Calculated properties

Compound  Space group  Theory  Remark  Result
MgAl$_2$GeN$_4$  I$\bar{4}$2m  r²SCAN  signs depend on the cell's orientation  Pockels tensor component r$_{63}$ -0.48 pm/V; Pockels tensor component r$_{41}$ -0.34 pm/V
GaAl$_2$N$_3$  Cc  r²SCAN  signs depend on the cell's orientation  Pockels tensor component r$_{51}$ 0.23 pm/V; Pockels tensor component r$_{42}$ 0.22 pm/V; Pockels tensor component r$_{53}$ -0.01 pm/V; Pockels tensor component r$_{31}$ 0.00 pm/V
dehydrated natrolite (Na$_2$Al$_2$Si$_3$O$_{10}$)  C2  r²SCAN  signs depend on the cell's orientation  Pockels tensor component r$_{22}$ -0.02 pm/V
24R-carborundum  -  r²SCAN  signs depend on the cell's orientation  Pockels tensor component r$_{33}$ -0.39 pm/V
CaZn$_2$Si$_2$O$_7$·H$_2$O  Aea2  r²SCAN  signs depend on the cell's orientation  Pockels tensor component r$_{23}$ -0.04 pm/V; Pockels tensor component r$_{51}$ 0.03 pm/V
aluminium monoxycarbide (Al$_2$CO)  Pna2$_1$  r²SCAN  signs depend on the cell's orientation  Pockels tensor component r$_{13}$ -0.46 pm/V; Pockels tensor component r$_{51}$ -0.42 pm/V
GaAlN2  Pmc21  r²SCAN  signs depend on the cell's orientation  Pockels tensor component r$_{51}$ -0.27 pm/V; Pockels tensor component r$_{42}$ -0.21 pm/V
YAl$_7$N$_8$  Cm  r²SCAN  signs depend on the cell's orientation  Pockels tensor component r$_{11}$ 1.18 pm/V; Pockels tensor component r$_{23}$ -1.04 pm/V; Pockels tensor component r$_{42}$ -1.03 pm/V; Pockels tensor component r$_{33}$ 0.90 pm/V; Pockels tensor component r$_{21}$ -0.18 pm/V; Pockels tensor component r$_{13}$ 0.17 pm/V
In$_4$Se$_3$S  P6$_3$mc  r2SCAN and r2SCAN+rVV10  signs depend on the cell's orientation  Pockels tensor component r$_{33}$ -0.13 pm/V
Zn$_2$PN$_3$  Cmc2$_1$  r²SCAN  signs depend on the cell's orientation  Pockels tensor component r$_{33}$ 0.10 pm/V
SrSi$_6$N$_8$  Imm2  r²SCAN  signs depend on the cell's orientation  Pockels tensor component r$_{51}$ 0.13 pm/V
sodalite-type Ca$_4$Al$_6$O$_{12}$Te  -  r²SCAN  signs depend on the cell's orientation  Pockels tensor component r$_{41}$ 0.18 pm/V